Task: estimate the r2SCAN result for the (100) surface of BeCdGe2As4 (I-4, No. 82).
Answer: surface energy 0.6 J/m2

Q: What does r2SCAN give for the (10-2) surface of Ti5NbC3 (C2/m, No. 12)?
A: The surface energy is 2.0 J/m2.

Q: What does r2SCAN give for the dilute limit of Cl doping in Hf4GaN2 (Cmcm, No. 63)?
A: The heat of solution of Cl on N's site is 0.39 eV, the heat of solution of Cl on N's site at saturation is 2.97 eV and the change of volume by one atom of Cl on N's site is 11.5 Å³.

Task: estimate the RPBE result for the (101) surface of Ce3B2N4 (Immm, No. 71).
Answer: adsorption energy of O by RPBE -2.365 eV

Task: estimate the r2SCAN result for KCu2Ga3 (Cmcm).
Answer: magnetic moment 0.0 μB/atom

Task: estimate the r2SCAN result for ThTaC2 (R-3m) (no spin).
Answer: formation energy -0.5 eV/atom

Q: What does r2SCAN give for the (211) surface of NdPd2Ge (Pnma, No. 62)?
A: The work function is 3.8 eV.

Q: What does r2SCAN give for Na2MgSiO4 (Pc)?
A: The shear modulus is 38 GPa and the Young's modulus is 98 GPa.

Task: estimate the r2SCAN result for Y3AsS2 (Immm, No. 71).
Answer: shear modulus 56 GPa and Young's modulus 140 GPa

Task: estimate the r²SCAN+rVV10 result for LiInTeSe (Cc, No. 9) (remark: no self-trapped carrier was found).
Answer: hole self-trapping energy 0.00 eV

Q: What does RPBE give for the (001) surface of YScZn (P4/nmm)?
A: The adsorption energy of N by RPBE is -2.19 eV.

Q: What does QSGW with the vertex give for cadmoselite (cadmium selenide)?
A: The band gap by QSGW with the vertex is 2.06 eV and the least direct gap by QSGW with the vertex is 2.06 eV.
In experiments on CdSe (P63mc), the band gap is 1.74 eV (α, 298 K) and the band gap is 1.74 eV (300 K).

Task: estimate the r²SCANh result for Cu2InBS4 (I-4, No. 82).
Answer: computed least direct gap 2.35 eV, density 4.53 g/cm³ and energy above competing phases 26 meV/atom

Task: estimate the r2SCAN result for Ni2Be (I4/mmm).
Answer: shear modulus 106 GPa and Young's modulus 272 GPa

Q: What does r²SCAN+rVV10 give for PtTe5 (P2/m)?
A: The shear modulus is 25 GPa and the Young's modulus is 62 GPa.

Task: estimate the r²SCAN+rVV10 result for the (110) surface of ScAu (Pm-3m).
Answer: surface energy 1.4 J/m2

Q: What does PBEsol give for NbNiGe (Pnma)?
A: The formation energy is -0.6 eV/atom.

Task: estimate the r²SCAN+rVV10 result for Na2TlSb (Fm-3m, No. 225).
Answer: magnetic moment 0.0 μB/atom

Task: estimate the HSE06 result for Tb2SeF4 (R-3m) (remark: 4f levels left out).
Answer: computed band gap 4.3 eV

Task: estimate the r2SCAN result for MgIrIn4 (I4/mcm, No. 140).
Answer: shear modulus 26 GPa and Young's modulus 71 GPa

Q: What does r2SCAN give for Li3Mg5PbBi3 (R3m, No. 160)?
A: The computed band gap is 0.5 eV.

Task: estimate the evGW0 from r²SCAN result for aluminum monoxycarbide (R-3m, No. 166).
Answer: least direct gap by evGW0 2.43 eV

Q: What does r²SCAN+rVV10 give for the (101) surface of Zr3Si (P42/n, No. 86)?
A: The work function is 3.6 eV.

Q: What does r²SCAN+U give for o-lithium manganese(III) oxide?
A: The bulk modulus is 116 GPa.

Task: estimate the r²SCAN, harmonic result for Sr3Ga3Ge2TaO14 (P321, No. 150).
Answer: lowest optical phonon at Γ (negative if imaginary) by r2SCAN 57 cm⁻¹, highest phonon at Γ without the LO shift by r2SCAN 831 cm⁻¹, lowest phonon among the waves that double the cell (negative if imaginary) by r2SCAN 53 cm⁻¹, most imaginary phonon (negative, or 0 if there is none) by r2SCAN 0 cm⁻¹, top of the phonon spectrum by r2SCAN 836 cm⁻¹ and mean phonon frequency by r2SCAN 360 cm⁻¹

Task: estimate the r2SCAN result for BaRh5P2 (Immm, No. 71).
Answer: formation energy -0.7 eV/atom

Q: What does r²SCANh give for Sn8TaNb7O28 (Cm, No. 8)?
A: The magnetic moment is 0.0 μB/atom.

Q: What does r2SCAN give for the (11-20) surface of AlB2-type yttrium disilicide?
A: The surface energy is 0.6 J/m2.

Task: estimate the r²SCAN+rVV10 result for Pu2PCl2 (R-3m).
Answer: bulk modulus 29 GPa

Q: What does r²SCAN+rVV10 give for the (110) surface of Ta5W3 (P4/mmm, No. 123)?
A: The surface energy is 3.2 J/m2.

Q: What does r2SCAN give for the (010) surface of MnFe6Ga6 (Immm)?
A: The adsorption energy of whole H2O in r2SCAN is -0.48 eV.

Task: estimate the r²SCAN+rVV10 result for SrGaAlTe4 (P4/nbm, No. 125).
Answer: bulk modulus 29 GPa